Computed values

rhombohedral In7P2As3Sb2 (space group No. 160), under uniaxial strain of -2.25% in the [1-100] direction | hybrid DFT (HSE06) | theoretical E_gap 0.0 eV
tetragonal BeCd3S4 (space group No. 121) | DFT (PBEsol) | theoretical E_gap 1.6 eV
ZrSe (space group P63/mmc) | hybrid DFT (HSE06) | theoretical E_gap 0.0 eV
tetragonal YAu2Ge2 (space group No. 139) | DFT (PBEsol) | theoretical E_gap 0.0 eV